Calculated properties

Formula; Space group; System; Method; Remark; Result; experimental value
ScW7; P4/mmm, tetragonal; -; DFT (r2SCAN); -; total magnetic moment per atom 0.0 Bohr magnetons per atom; -
SbAs3Te6; P21/m; (10-2) surface; r2SCAN+rVV10; -; valence band maximum below the vacuum level 4.8 eV; -
Bi2SiS5; C2/c, monoclinic; -; r2SCAN+rVV10; -; average volume per atom 25 A^3/atom; -
BiScS2; C2/c, monoclinic; -; hybrid DFT (HSE06); -; theoretical VBM–CBM gap 0.0 eV; -
Cr2SiO4; I-42m, tetragonal; -; r2SCAN+U; -; "largest local moment 3.01 Bohr magnetons; saturation magnetic polarisation Js 0.00 T; lowest energy among non-FM spin configurations, referenced to FM -126 meV per magnetic atom"; -
HfTiN; Cmmm, orthorhombic; -; DFT (r2SCAN); -; bulk modulus K 208 GPa; -
Mn2O(PO4); C2/c; -; r2SCAN+U; -; average volume per atom 12 A^3/atom; -
Mn2CrSbS6; Cc, monoclinic; -; r2SCAN+rVV10; -; ΔEf -0.8 eV/atom; -
CuPdO2; I4_122, tetragonal; -; r2SCAN+U; not an altermagnet; "current spin polarization P (maximized over direction) 0.00 %; largest altermagnetic band splitting 0.00 eV; average AM spin splitting 0.000 eV"; -
LaMnHfO5; C2, monoclinic; -; r2SCAN+U; -; "largest local moment 3.34 Bohr magnetons; saturation magnetic polarisation Js 0.00 T; lowest energy among non-FM spin configurations, referenced to FM -5 meV per magnetic atom"; -
Fe2Be13B; R-3m, rhombohedral; -; DFT (r2SCAN); the magnetic order is undecided; total magnetic moment per atom 0.1 Bohr magnetons per atom; -
RhP; Pbca, orthorhombic; -; r2SCAN+rVV10; -; ΔEf -0.6 eV/atom; -
LiScCr2Si2; P4mm; -; DFT (r2SCAN); -; "shear modulus of elasticity 36 GPa; Young's modulus E 94 GPa"; -
Ti9PbSi2C6; P-3m1, trigonal; -; DFT (r2SCAN); -; total magnetic moment per atom 0.0 Bohr magnetons per atom; -
KCuCl2F; P-1; -; DFT (r2SCAN); the magnetic order is undecided; total magnetic moment per atom 0.0 Bohr magnetons per atom; -
MnB; Cmcm; -; r2SCAN+DMFT at 600 K with a fixed double counting, paramagnetic; -; "charge gap of the paramagnetic DMFT solution 0.0 eV; maximum DMFT instantaneous local moment √⟨m_z²⟩ 2.17 Bohr magnetons"; MnB (Pnma): band gap = 0 eV (a metal, no gap)
Fe3Ge; I4/mmm, tetragonal; (114)-oriented surface; r2SCAN+rVV10; -; work function φ 4.6 eV; -
Sr2HI2; P-4m2; (001) surface; r2SCAN+rVV10; -; valence band maximum below the vacuum level 3.9 eV; -
AgPt2S3; R-3m, rhombohedral; -; DFT (r2SCAN); -; "crystallographic density Dx 8.55 g/cm^3; energy relative to competing phases 43 meV per atom; electronic density of states at the Fermi level N(EF) 0.04 per eV per atom"; -
MgB2C2; Pnnm, orthorhombic; -; r2SCAN+rVV10; -; total magnetic moment per atom 0.0 Bohr magnetons per atom; -
FeIn2Si; Cm, monoclinic; -; DFT (r2SCAN); -; "largest local moment 2.38 Bohr magnetons; saturation magnetic polarisation Js 0.00 T; spin polarization ratio at the Fermi energy (absolute value) 0.00 %; lowest energy among non-FM spin configurations, referenced to FM -57 meV per magnetic atom"; -
YNb3O6; Immm, orthorhombic; -; hybrid DFT (HSE06); -; theoretical VBM–CBM gap 0.7 eV; -
NaMoO2; R-3m; -; r2SCAN+U; -; average volume per atom 12 A^3/atom; -
Mn2FeCo; P4/mmm, tetragonal; -; DFT (r2SCAN); -; average volume per atom 12 A^3/atom; -
LiMnRuO4; P3_121, trigonal; -; r2SCAN+U; the magnetic order is undecided; total magnetic moment per atom 0.3 Bohr magnetons per atom; -
SrMg2H6; P4/mmm, tetragonal; -; DFT (r2SCAN); -; "energy cost of H2 loss 0.78 eV per molecule; weight fraction released as H2 in the first step 1.42 %"; -
Mg2VSe4F; Pm, monoclinic; -; r2SCAN+rVV10; the magnetic order is undecided; total magnetic moment per atom 0.1 Bohr magnetons per atom; -
LaGa2P3; P-1, triclinic; ISPIN = 1; r2SCAN+rVV10; -; average volume per atom 22 A^3/atom; -
Th2Mo2O7; Fd-3m, cubic; -; r2SCAN+U; -; "crystallographic density Dx 8.46 g/cm^3; energy relative to competing phases 95 meV per atom"; -
MoNi2ZnP3; P4/nmm, tetragonal; -; r2SCAN+rVV10; -; average volume per atom 13 A^3/atom; -
Ni3IrO5; P2_1/c, monoclinic; -; r2SCAN+U; -; "largest local moment 1.66 Bohr magnetons; saturation magnetic polarisation Js 0.00 T; spin polarization ratio at the Fermi energy (absolute value) 0.00 %; lowest energy among non-FM spin configurations, referenced to FM -95 meV per magnetic atom"; -
PH4Br; P4/nmm, tetragonal; -; the RPA on formation and cohesion (on r2SCAN's orbitals); -; "RPA cohesive energy 2.51 eV/atom; random-phase-approximation (RPA) formation energy -0.21 eV/atom"; formation enthalpy = -30.5 kcal/mol (relative to white phosphorus)